reaction Ru(Me-amd)(CO)* → Ru(Me-amd)* + CO* on Ru(10-15), Me-amd: N,N'-dimethylacetamidinate by r²SCAN+rVV10//rev-vdW-DF2 (remark: the same calculation in rev-vdW-DF2 missed its lab check) -> activation barrier from the adsorbed reactant 0.21 eV
SiH2F* → SiHF* + H* on Mo(110) by RPBE//rev-vdW-DF2 -> activation barrier from the adsorbed reactant 0.14 eV